crystalline Os(C5H5)2, molecular crystal, space group Pnma, 4 formula units per primitive cell, hypothetical packing copied from the Ru analogue | rev-vdW-DF2 | mean distance between bonded osmium and carbon atoms 2.201 angstrom | minimum intermolecular C–H distance 2.80 angstrom | nearest H–H distance between neighbouring molecules 2.30 angstrom | nearest C–C distance between neighbouring molecules 3.50 angstrom | minimum intermolecular Os–C distance 4.05 angstrom